Calculated properties

## Ba8Se5S2 (space group I4/mmm)
r²SCANh results
mass that the first step gives off as Se: 25.4 %

## Sr27Se20S6 (space group Fm-3m)
r²SCANh results
mass that the first step gives off as Se: 38.2 %